{"formula": "MgZn5Y4Mn2", "sg": "I4mm", "xc": "AM05", "remark": "doubtful: it includes the strain energy of another functional's geometry", "ΔH_mix relative to Mg3Y2Mn (P4/mmm) and Zn3Y2Mn (P4/mmm) [meV per atom]": 4.952}